crystal & space group & theory & FM stabilisation energy in the random-phase approximation (RPA) [meV per magnetic atom] \\
\hline
tetragonal MgVO$_{2}$ & P4/mmm & the RPA on the spins' coupling (on r²SCAN+U's orbitals) & -258 \\